We ran r²SCAN+rVV10 on a free-standing (011) film of 8 cation layers cut from polar orthorhombic (Pca21) Hf0.5Zr0.5O2 (polar axis c, Hf and Zr in alternate planes, with 1 × (O replaced by NH) on each face per 37 Å² cell) (remark: not checked against measurements) and found that its energy of the crystal that it was cut from relative to the bulk monoclinic (P21/c) phase is 38.7 meV per cation.